amorphous gallium zinc oxide with an atomic Ga:Zn ratio of 1:2, Zn atom (bonded to 4 O; 2.42 Å from the defect) at interstitial H (charge +1; as a hydroxyl; nearest metals Zn at 2.3 Å, Zn at 2.4 Å, Ga at 2.5 Å, Zn at 2.5 Å and Zn at 2.5 Å); r²SCAN (remark: not checked against measurements; a learned potential made the glass; without the cell's charged background, about 0.2 eV higher per unit of positive charge; with the core hole its sign may differ); initial-state zinc 1s core-electron binding energy minus its mean value in the film without defects 0.59 eV; initial-state chemical shift of the Zn 1s XPS binding energy from the same atom's defect-free value 0.55 eV
metallic silver (Ag), Cr_Ag-Vac_Ag, in the lowest-lying minimum on its diffusion path; GGA-PBEsol; local moment of the impurity atom 3.8 μB; defect-induced change in total magnetic moment 4.5 μB
O(2×1)/Mo(110) with threefold-hollow adsorption at θ_O = 0.5, O atom (in C3H7O; bonded to C, and to 3 Mo of the surface) of reacted Ti(OiPr)4 (split into C9H21O3Ti (on Mo and O) and C3H7O (on Mo)), adsorbed at an areal density of 0.55/nm²; r2SCAN on r2SCAN+rVV10 geometries (remark: other products may be lower); ground-state Bader charge of O -1.15 e; Bader charge of O with the core hole (hole charge included) -0.75 e; Bader electrons gained by the adsorbate upon core-hole creation (overestimates the charge transfer) 0.50
a (101) superlattice of rutile TiO2 and SiO2, 3 and 1 cation planes in turn, stress-free, space group P21/c, the ideal rutile cell's axes, single domain at 0 K and fixed strain; GGA-PBEsol (remark: the same calculation in r2SCAN+rVV10 missed its lab check; undoped rutile TiO2 comes out much too soft); secant permittivity along the layer normal between ±1 MV/cm 94.7; induced dipole moment per unit volume perpendicular to the layers at 1 MV/cm 8.30 μC/cm²; stored energy density at an out-of-plane field of 1 MV/cm 4.07 J/cm³